Q: What does LAK + Landauer transport give for Cu at a (101̄3)[12̄10] STGB in hcp Ru (replacing Ru, 2.25 solute atoms per nm²) (remark: the same calculation in r2SCAN missed its lab check on pure metals' clean boundaries; may not be converged)?
A: The additional specific resistance due to the solute is 0.097 fΩ m², the RA is 0.416 fΩ m², the mean electron reflectivity is 42.3 % and the Landauer conductance per unit cross-sectional area is 1.018 ×10¹⁵ S/m².

Task: estimate the LAK + Landauer transport result for N at the Σ3 (111)[1-10] symmetric tilt grain boundary in bcc Mo (interstitial, 1.45 solute atoms per nm²) (remark: the same calculation in r2SCAN missed its lab check on pure metals' clean boundaries; may not be converged).
Answer: additional specific resistance due to the solute 0.058 fΩ m², RA 0.862 fΩ m², mean electron reflectivity 50.0 % and Landauer conductance per unit cross-sectional area 0.5803 ×10¹⁵ S/m²